Within r²SCAN+rVV10, Sb38S62 glass (at.%) is found to have a mean Born effective charge (BEC) on sulfur atoms of -1.81 e and a mean Born effective charge (BEC) on antimony atoms of 2.95 e.